DFT results

formula	symmetry	system	functional	result
ScTiRu2	P4/mmm	-	PBEsol	net magnetic moment 0.00 μB/atom
Th(TeO3)2	P21/c	temperature: 300	r2SCAN+rVV10	lattice thermal conductivity in its best direction at 300 K by the Boltzmann equation in r2SCAN 1.69 W/(m K); mean lattice thermal conductivity with one isotope of each element at 300 K by the Boltzmann equation in r2SCAN 1.47 W/(m K); share of the heat-carrying phonons' scattering that is by four-phonon collisions at 300 K by the Boltzmann equation in r2SCAN 14.0 %; free path beyond which half of the heat is carried at 300 K by the Boltzmann equation in r2SCAN 22.4 nm; lattice thermal conductivity along a at 300 K by the Boltzmann equation in r2SCAN 1.68 W/(m K); lattice thermal conductivity along b at 300 K by the Boltzmann equation in r2SCAN 1.46 W/(m K)